Simulation summary

[r2SCAN on r2SCAN+rVV10 geometries] Rh(111) (clean surface), Cl atom (bonded to Si) of intact adsorbed SiMeCl3, adsorbed at an areal density of 1.01/nm² (remark: at best metastable, as a reacted form is lower): initial-state Bader charge of Cl (no core hole) = -0.74 e
[r2SCAN on r2SCAN+rVV10 geometries] SiO2(101) (α-cristobalite, single SiOH: 4.9 nm⁻²), Cl atom (bonded to In; accepting 2 H bonds from O) of intact adsorbed InMe2Cl, adsorbed at an areal density of 0.61/nm²: initial-state Bader charge of Cl (no core hole) = -0.70 e, Cl Bader charge (core-hole state, incl. hole charge) = 0.05 e, screening electrons gained by the adsorbate with the core hole (Bader count, which overstates charge transfer) = 0.11
[r²SCAN] titanium diboride [P6/mmm], V_Ti–Cl complex, Cl coordination: 6 B + 2 Ti: net Bader charge of chlorine = -0.60 e, volume of the Cl atom's Bader basin = 13.3 Å^3
[r2SCAN on r2SCAN+rVV10 geometries] ZrO2(-111) (monoclinic, clean surface), Cl atom (bonded to Si) of intact adsorbed SiH2Cl2, adsorbed at an areal density of 0.75/nm² (remark: at best metastable, as a reacted form is lower): initial-state Bader charge of Cl (no core hole) = -0.78 e, Cl Bader charge (core-hole state, incl. hole charge) = 0.00 e, screening electrons gained by the adsorbate with the core hole (Bader count, which overstates charge transfer) = 0.16